Computed values

Within optB88-vdW, Mg₂LaNi₉ in R3̄m, no. 166 (-0.5% (0001) biaxial strain) (remark: doubtful) is found to have a magnetic moment of 0.13 μB per atom.
Co2FeAl in Fm-3m (+1% uniaxial strain along [001]) was studied in WC, where its magnetic moment equals 1.24 μB per atom. Experimentally, unstrained Co2FeAl (Fm-3m) has a saturation moment per atom of 1.38 μB (at 4.2 or 5 K).
CdZnMn4O8 in F222 was studied in DFT (PBEsol), where its magnetic moment equals 0.00 μB per atom.
Within DFT (PBE), NbMnB2 in Amm2 is found to have a magnetic moment of 0.48 μB per atom.
Within PBE+D3(BJ), WVS₂Se₂ in P3m1, no. 156 (in the unit cell of WMoS₂Se₂) is found to have a magnetic moment of 0.13 μB per atom.
Within DFT (PBEsol), CrNbN₂ in P4/mmm, no. 123 (spins antiparallel between neighbouring (110) planes) is found to have a magnetic moment of 0.00 μB per atom.
MnS in R3̄m, no. 166 (+2.4% (0001) biaxial strain) was studied in DFT (PBEsol), where its magnetic moment equals 0.00 μB per atom.
Na₄CuPdF₈ in P1̄, no. 2 (+1.2% (001) biaxial strain) was studied in hybrid DFT (HSE06), where its magnetic moment equals 0.07 μB per atom.